Crystal & Space group & Functional & Re(ε) at 633 nm & Imaginary part of the dielectric function at 633 nm \\
\hline
Ti4ZnAl5 intermetallic & #83 & r2SCAN & -0.59 & 19 \\